Calculated properties

- TaPt7 (C2/m): r2SCAN meta-GGA density of states at the Fermi level with spin-orbit coupling 0.70 per eV per atom, cohesive energy per atom with spin-orbit coupling (SOC) 5.86 eV/atom
- Na2Ag2NpTe4 (C2/m): r2SCAN+rVV10 ΔE to next VB (same spin) 0.39 eV
- GaAl2Sb3 (Cc): r2SCAN+rVV10 shifted to the HSE06 gap b-axis refractive index at 589 nm 4.05, refractive index n at 33° from [100] (λ = 589 nm) 4.06, n at 589 nm along the indicatrix axis 53° from the crystallographic c axis 4.10
- PuHfO3 (Pnma): r2SCAN+U ΔHf -3.48 eV/atom
- Rb2SiTe2Se (C2/m): r2SCAN+rVV10 mean atoms-in-molecules (AIM) charge on Rb 0.80 e, mean atoms-in-molecules (AIM) charge on Si 1.47 e, mean atoms-in-molecules (AIM) charge on Te -0.93 e, mean atoms-in-molecules (AIM) charge on Se -1.21 e
- Ti2NbP (Cmcm): r2SCAN meta-GGA average Bader volume of Ti 11.7 Å^3, average Bader volume of Nb 19.1 Å^3, average Bader volume of P 19.7 Å^3
- ordered Sr0.5Ca0.5Au5 (Pmmm): r2SCAN meta-GGA distance between nearest gold atoms 2.79 Å, shortest Ca–Au distance 3.16 Å, shortest Sr–Au distance 3.27 Å
- Rb2PuF7 (C2/c): r2SCAN meta-GGA net magnetization 0.30 Bohr magnetons per atom